Calculations on AgPd$_{4}$O$_{8}$ (R$\bar{3}$m) with r2SCAN yield a μ_0M_s of 0.064 T and a spin polarization P at the Fermi energy of 86 %.
With r²SCAN+U, we obtain for G-type cerium pyrosilicate a μ_0M_s of 0.15 T.
With r²SCAN+U, we obtain for Sr$_{2}$MnCrO$_{6}$ (Fm$\bar{3}$m) a μ_0M_s of 0.11 T and a spin polarization P at the Fermi energy of -100 %.
With r2SCAN, we obtain for Ba$_{5}$GaAl$_{5}$ (P$\bar{6}$m2) a μ_0M_s of 0.031 T and a spin polarization P at the Fermi energy of -15 %.
With r2SCAN, we obtain for La$_{3}$Sc$_{2}$Sn$_{3}$ (P6$_{3}$/mcm) a μ_0M_s of 0.13 T and a spin polarization P at the Fermi energy of 50 %.
Calculations on Pu2HCl3 (C2/m) with r2SCAN yield a μ_0M_s of 0.96 T and a spin polarization P at the Fermi energy of 100 %.
Calculations on Cs2NpI2Br4 (I4/mmm) with r²SCAN+rVV10 yield a μ_0M_s of 0.097 T.
Calculations on Sr$_{5}$InGa$_{2}$ (I4/mcm) with r2SCAN yield a μ_0M_s of 0.016 T and a spin polarization P at the Fermi energy of 42 %.